{"compound": "3C-SiC", "space_group": "F-43m", "system": "Mg on Si's site, 3C polytype, charge -1, spin 1/2, about C3v symmetry, nucleus: Si with 4 C at 1.88 to 1.89 Å, 3.38 Å from the atom with the most spin, mean of 3 alike", "method": "DD-PBE0 on HSE06 geometries", "remark": "the isotropic part lacks core polarization", "²⁹Si isotropic hyperfine coupling constant [MHz]": 3.20, "²⁹Si dipolar hyperfine coupling T (A∥ = a_iso + 2T) [MHz]": -0.31}